Computed values

Formula & Space group & System & Method & Calculated band gap [eV] \\
\hline
ordered AlAs$_{0.5}$Sb$_{0.5}$ & P3m1 & -3.6% (10$\bar{1}$0) biaxial strain, out-of-plane dimension fixed & LDA & 0.20 \\